First-principles data

r2SCAN gives the beryllium-silicon pair (Be_Ga–Si_Ga) in beta-gallium oxide (#12) (charge 0, at a 4-fold site of Ga, C1 symmetry, local vibrational mode: the 3rd highest of 4) (remark: its lab check passed, but had no case like this; may lie within the host's longitudinal optical band) an isotopic shift Δν in the harmonic approximation (³⁰Si relative to ²⁸Si at the Si atom of the defect) of -8.3 1/cm and a change in harmonic vibrational frequency on ¹⁸O labelling of one ¹⁶O lying 1.67 Å from the Si of the defect of -4.7 1/cm.
r2SCAN+rVV10 predicts that the reaction Sc-O + HF → Sc-F + H-O of one molecule with one Sc-O bond in amorphous Sc2O3 (at one 2.03 Å bond picked as typical, with the attacked Sc bonded to 6 O, and the leaving O to 4 Sc at angles of 92°, 98° and 119° to the bond) (remark: a learned potential made the glass; the molecule falls apart with no barrier; the attacked bond doesn't fully break) has a calculated Eg(Γ) of the product cell of 3.98 eV.
rev-vdW-DF2 gives an adlayer of cod on Al/Cu-terminated η2-CuAl(001) (axes b < c < a) (1.48 nm² cell, cod: 1,5-cyclooctadiene) (remark: not checked against measurements) a ΔE_ads per adsorbate (mean, 0.7 nm^-2, negative = exothermic) of -1.40 eV, a ΔE_ads per adsorbate (mean, 1.4 nm^-2, negative = exothermic) of -1.39 eV, a ΔE_ads per adsorbate (mean, 2.0 nm^-2, negative = exothermic) of -1.35 eV and a ΔE_ads per adsorbate (mean, 2.7 nm^-2, negative = exothermic) of -1.24 eV.
r2SCAN predicts that a Ga atom (bonded to 4 O; 3.23 Å from the defect) at interstitial H (charge -1; as a hydroxyl; nearest metals Ga at 2.4 Å, Ga at 2.5 Å, Ga at 2.8 Å, Ga at 3.0 Å and Ga at 3.2 Å) in amorphous Ga-Zn mixed oxide with a molar Ga-to-Zn ratio of 5:1 (remark: such values missed their lab check; a learned potential made the glass; metals trap two of the electrons; includes a lasting rearrangement of the glass) has a ⁷¹Ga quadrupole coupling constant (C_Q) of -13.1 MHz and a quadrupolar asymmetry parameter ηQ of 0.63.
PBEsol ΔSCF on r2SCAN geometries predicts that the scandium-titanium pair (Sc_Si–Ti_Si) in 4H-silicon carbide (#186) (4H polytype, charge -1, on the Si site with 4 C at 1.88 to 1.89 Å, atom: C with 2 Si at 1.81 to 1.82 Å, 1 Ti at 1.92 Å and 1 Sc at 2.10 Å, 1.9 Å from the defect) (remark: such values missed their lab check) has a carbon 1s core-electron binding energy minus its value at the same site in the defect-free lattice of -1.49 eV and a C 1s core-level binding energy shift relative to the average over C sites in the perfect crystal of -1.52 eV.
r2SCAN on HSE06 geometries predicts that the nitrogen-scandium pair (N_O–Sc_Hf) in ordered Hf0.5Zr0.5O2 (#7) (polar orthorhombic phase, Hf and Zr in alternate (001) planes, charge +3, spin 1/2, on the O site with 2 Hf and 1 Zr at a mean 2.11 Å, about C1 symmetry, nucleus: Zr with 7 O at 2.09 to 2.31 Å, 3.06 Å from the atom with the most spin) (remark: the isotropic part lacks core polarization; in a test radical the isotropic part was over 25% off the all-electron value) has an axial hyperfine parameter b of ⁹¹Zr (defined by A∥ = a + 2b) of -3.55 MHz.
PBEsol gives vacancy-containing SrZrO3 perovskite (1 Sr-site and 1 O-site vacancy in 8 formula units) (lowest-energy configuration found, zero stress, space group Pm) (remark: not checked against measurements) a softest optical mode frequency at Γ (38 atoms per cell, LO-TO splitting not included) of 50 1/cm and a highest zone-centre optical phonon frequency in the 38-atom cell without LO-TO splitting of 805 1/cm.
r2SCAN+rVV10 gives a shorted capacitor of polar (Pca21) Hf0.5Zr0.5O2 (001) on Ti-ended TiN(111) and under Ta(110) (8 cation planes thick, ordered alloy, rock-salt TiN and bcc Ta strained to fit the film, abrupt single-domain model, polarization counted from cubic fluorite) (remark: not checked against measurements) a lower principal strain of the bottom electrode to fit the film (positive if tensile) of 1.2 %, a higher principal strain of the bottom electrode to fit the film (positive if tensile) of 1.4 %, a lower principal strain of the top electrode to fit the film (positive if tensile) of -4.0 % and a higher principal strain of the top electrode to fit the film (positive if tensile) of -2.2 %.
r2SCAN+rVV10 predicts that monolayer AgSbP2S6 in the CuInP2S6 structure (paraelectric reference structure, lattice constants of the ferroelectric phase) (remark: not checked against measurements; it has no polar well) has a total energy referenced to the polar configuration of 0.0 meV per 10-atom cell.
r2SCAN+rVV10 on rescaled rev-vdW-DF2 geometries predicts that Pd in place of one Co atom 4.1 Å below the Al/Co-terminated CoAl(110) surface (remark: the same calculation in rev-vdW-DF2 missed its lab check on pure metals; the slab may have a lower magnetic state) has an E_f(Pd_Co) vs. solid Pd and FM bulk Co of -0.20 eV.
HSE06 on r2SCAN geometries gives BP (F-43m) with Si on 3.12% of the P sites (1.3×10²¹ cm⁻³) (periodic array of neutral dopants, at the undoped r2SCAN lattice, no spin-orbit coupling) (remark: not checked against measurements) a number of free holes contributed by each dopant atom of 1 and a calculated undoped host band gap of 1.961 eV.
rev-vdW-DF2 predicts that SiH3 adsorbed on CsCl-type RuSi(110), Ru/Si termination, F precoverage 12.3 nm⁻² (0.97 nm² of surface per periodic cell) (remark: this method missed its lab check on clean surfaces; the surface itself rearranges; the layer rearranges into a lower form than its reference; may include a further rebuilding of the surface) has an E_form using SiH4 gas and H2 gas as references of -0.44 eV and a change in adsorption energy relative to the clean surface (positive = weaker binding) of 0.90 eV.
r2SCAN predicts that the phosphorus interstitial in dinickel silicide (#62) (most stable site, P takes a site of Si and pushes that atom out, P next to 9 Ni, host Ni/Si displaced off the lattice sites) has a P LVM energy (lowest of 3 modes, fixed host) of 37 meV, a P LVM energy (middle of 3 modes, fixed host) of 49 meV and a highest vibrational mode energy ħω of P (host atoms fixed) of 58 meV.
DD-r2SCAN predicts that the lanthanum-vacancy pair (La_Ca–V_F) in fluorite calcium fluoride (lowest formation energy configuration for each q) (remark: not checked against measurements) has a lowest eigenvalue of the elastic dipole tensor in charge state 0 (positive for lattice expansion) of 7.8 eV, a median of the three elastic dipole tensor eigenvalues for the defect with charge 0 (positive when the crystal tends to expand) of 7.8 eV and a largest eigenvalue of the defect force-dipole tensor at charge 0 (positive when the defect expands the lattice) of 8.7 eV.
rev-vdW-DF2//r2SCAN+rVV10 gives Zr(NMe2)4 adsorbed on α-cristobalite SiO2(101) with 4.9 F per nm² (not dissociated, surface concentration 0.61E14 cm-2) (remark: not checked against measurements; at best metastable, as a reacted form is lower in r2SCAN+rVV10) a binding energy to the surface (negative if bound) of -0.65 eV.
vdW-DF2 gives SiMe2(NMe2)2 adsorbed on bare TiN(111), ending in Ti (coverage 1.08 per nm², reacted: split into SiC4H10N (on Ti), 2 × H (on Ti) and C2H6N (on Ti), 1 Si-N and 2 C-H bonds opened) (remark: the same calculation in r2SCAN+rVV10 missed its lab check; other products may be lower) an adsorption energy with surface reaction, referenced to the gas-phase molecule (exothermic negative) of -4.88 eV.
r2SCAN gives the bismuth-selenium pair (Bi_Si–Se_Si) in silicon (defect charge of +1) (remark: such values missed their lab check; one k-point can split like atoms by about 0.3 eV; the frozen core may make Si's shifts 10 to 20% too large) an initial-state Si 2p core-level binding-energy shift relative to the perfect crystal, averaged over 3 atoms 2.7 Å from the defect center of 1.06 eV, an initial-state Si 2p core-level binding-energy shift relative to the perfect crystal, averaged over 3 atoms 3.8 Å from the defect center of 0.23 eV, an initial-state Si 2p core-level binding-energy shift relative to the perfect crystal, averaged over 5 atoms 3.9 Å from the defect center of 0.42 eV, an initial-state Si 2p core-level binding-energy shift relative to the perfect crystal, averaged over 3 atoms 4.3 Å from the defect center of 0.29 eV and an initial-state Si 2p core-level binding-energy shift relative to the perfect crystal, averaged over 3 atoms 4.8 Å from the defect center of 0.28 eV.
optB88-vdW//rev-vdW-DF2 gives the surface reaction Co(CH2CHCH2)(CO)3_ads → Co(CH2CHCH)(CO)3_ads + H_ads on single-crystal Co(0001) (remark: the same calculation in rev-vdW-DF2 missed its lab check; it probably has a faster way to split) a TS energy vs. gas-phase reactant of -1.90 eV.
harmonic transition-state theory on rev-vdW-DF2 gives the loss of one Cl atom from adsorbed MoOCl3 to the Mo(110) surface, leaving MoOCl2* and Cl*, at a silicon precoverage of 10.7 atoms per nm² (1.12 nm² of surface per periodic cell) (remark: this method missed its lab check on clean surfaces' barriers; may be too fast, as any rise to the separated fragments isn't counted) a log10 of the reaction probability per gas-surface collision at 300 °C of 0.0.
r2SCAN predicts that an O atom (bonded to 3 Ga; 3.14 Å from the defect) at interstitial H (charge -1; as H on metal; nearest metals Ga at 1.6 Å, Ga at 3.3 Å, Ga at 3.4 Å, Ga at 3.5 Å and Ga at 3.5 Å) in amorphous Ga-Zn mixed oxide with a molar Ga-to-Zn ratio of 2:1 (remark: such values missed their lab check; a learned potential made the glass; usually not the lowest form at this charge) has a C_Q(¹⁷O) of 6.00 MHz and a quadrupolar asymmetry parameter ηQ of 0.34.
ωB97M-V//ωB97X-D3(BJ) gives the product complex of the gas-phase protolysis ReF6 + CH3CH(CH3)OH → Re(CH3CH(CH3)O)F5 + HF (doublet state) (remark: not checked against measurements; strong spin-orbit coupling is left out) a ΔH(298 K) relative to separated reactants of -83.8 kJ/mol.
r2SCAN+rVV10 gives the etch step *Hf + *OH + HF(g) + NH3(g) → *Hf-F + H2O(g) + NH3(g) (HF turning OH into H2O, with NH3 as the proton's relay) on hydroxylated monoclinic HfO2(001), with 7.6 bridging OH per nm² (1.06 nm² cell) (remark: the saddle covers only a later part of the step) an atomic charge of the reacting O atom at the transition state from Bader analysis of -1.30 e, an atomic charge of the reacting F atom at the transition state from Bader analysis of -0.77 e and an atomic charge of the reacting N atom at the transition state from Bader analysis of -1.14 e.
r2SCAN+rVV10 gives the etch step H(g) → H (on the site's neighbour Si), with the surface's Si-Si parted (the first reaction of H• near the Ge-Si back bond of (*Ge)(*Si)(*SiCl)GeCl) on chlorine-passivated Si0.5Ge0.5(100)-2×1 surface with a single Cl bonded to every dimer atom (near the site: one Si that starts bonded to Si at 2.35, Si at 2.37, Si at 2.38 and Ge at 2.41 Å, 1.22 nm² cell) (remark: one random arrangement of the alloy) a length of the newly formed Si–H bond in the product of 1.50 angstrom.
ωB97M-V/SMD//B3LYP-D4 with no outer waters predicts that the aqueous conversion of [MoO(NO3)(OH)2(H2O)2] (distorted octahedral, doublet, ligand bound by 1 O) to [MoO(NO3)(OH)2(H2O)] (octahedral, doublet, ligand bound by 2 O) (balanced by liquid water; ligand, in any protonation state: nitrate) (remark: not checked against measurements) has a Gibbs energy change under standard-state conditions at 25 °C of -2.6 kJ/mol.
RPBE//r2SCAN+rVV10 predicts that the reaction Ta(NMe2)5 → Ta(NMe2)4* + NMe2* (dissociative adsorption) on clean TiO2 anatase (101) (cell cross-section 1.16 nm² parallel to the surface) (remark: r2SCAN+rVV10 missed its lab check on barriers; a lower path may exist; crowded by its periodic images) has an activation energy from the adsorbed state of 0.94 eV, a transition state energy with respect to the isolated reactants of 2.74 eV, an activation energy of the reverse reaction of 2.10 eV and an energetic span δE, max(Ej − Ei) with state j after state i of 2.74 eV.
r2SCAN gives the carbon-magnesium pair (C_N–Mg_Si) in β-silicon nitride (#176) (lowest formation energy configuration for each q) (remark: not checked against measurements) a V_rel (q = 0) of 9.6 Å³.
HSE06 predicts that hydrogen at an interstitial site near the junction of orthorhombic-phase Hf0.5Zr0.5O2(100) and amorphous SiO2 (depth of 6.4 Å in amorphous SiO2 from interface 1, 1 O neighbor(s) in charge state +1, 1 Si neighbor(s) in charge state -1) (remark: one site in one model; the H stays a proton, with its electrons on the stack's own atoms; its depth differs with its charge; this method missed its lab check) has an effective U for charge state 0 of -0.96 eV.
r2SCAN gives an In atom (bonded to 6 O; 2.62 Å from the defect) at interstitial H (charge -1; as a hydroxyl; nearest metals In at 2.5 Å, In at 2.6 Å, In at 2.8 Å, In at 2.9 Å and In at 3.0 Å) in amorphous In2O3 (remark: such values missed their lab check, which had only other elements; a learned potential made the glass; it may ionize in a larger cell; metals trap two of the electrons, and in HSE06 such forms are almost never as stable as charge +1; includes a lasting rearrangement of the glass) a quadrupole coupling constant C_Q of ¹¹⁵In of 146 MHz and a quadrupolar asymmetry parameter ηQ of 0.35.
ωB97M-V/SMD//B3LYP-D4 gives the aqueous cleavage of the Si-O bond of Si(OH)2F-OH by HO2⁻ (keeping its O-O bond) (1 M etchant, 3 more waters treated explicitly, associative channel) (remark: this method missed its lab check) a gas-phase electronic contribution to the activation free energy at 25 °C of 25.6 kJ/mol, an implicit solvation term in ΔG‡ (25 °C) of 40.1 kJ/mol, a ΔZPE‡ at 25 °C of -7.4 kJ/mol, a thermal enthalpy term in the activation free energy at 25 °C of -0.4 kJ/mol and an entropic contribution (−TΔS‡) to the Gibbs free energy of activation at 25 °C of 0.1 kJ/mol.
LDA predicts that polar orthorhombic (Pca21) HfO2 with Y on 6.25% of the cation sites and H on 3.12% of the anion sites (stress-free, one quasi-random Hf30Y2O62H2 cell) (remark: not checked against measurements) has a bulk modulus (Voigt–Reuss–Hill average) of 230 GPa and a VRH shear modulus of 113 GPa.
HSE06 gives H at an interstitial site in amorphous In-Ga-Mg oxide (In:Ga:Mg = 1:1:1 at. ratio) (mean over samples) (remark: a learned potential made the glass; not checked against measurements; the RPA puts such levels lower in energy) a level depth EC − ε(+1/-1) with each charge at its own most stable site (charge -1 limited to the hydride form) of -0.60 eV and an energy of the conduction band minimum relative to the (+1/-1) transition level, between each charge state's most favourable site of -0.19 eV.
r2SCAN predicts that a missing Si atom close to the Si2N2O/Si(001) heterointerface (depth 7.8 Å in Si (interface 1), site coordinated by 4 Si) (remark: one site in one model; shallow levels aren't counted; a nearby site is lower; a lower state of another sort isn't counted) has a thermodynamically stable charge state with the Fermi level at the Si valence band maximum of 0.00 e and a defect charge state with the Fermi level at the Si conduction band edge of -1 e.